First-principles data

compound & symmetry & method & average electron effective mass [m_0] \\
\hline
GaAl2P2Sb & I-4m2 & mTASK & 0.31 \\